Simulation summary

| Formula | Case | Functional | Remark | Spin moment change Δm<sub>s</sub> of the FM slab on coating [μB per molecule] |
|---|---|---|---|---|
| clean Co(0001) single-crystal surface | ordered monolayer of the sulfonic acid C6H6O3S (R-SO3H → RSO3* + ½ H2, R = phenyl), 3.81 molecules per nm², 2 per cell | BEEF-vdW on rev-vdW-DF2 geometries | not checked against measurements; uncertain by about 0.2 μB | 0.0 |
| clean Ni(111) single-crystal surface | ordered monolayer of the phosphonic acid C11H26NO3P (R-PO(OH)2 → RPO3H* + ½ H2, R = 11-aminoundecyl), 3.85 molecules per nm², 1 per cell | rev-vdW-DF2 | not checked against measurements; uncertain by about 0.2 μB | 0.2 |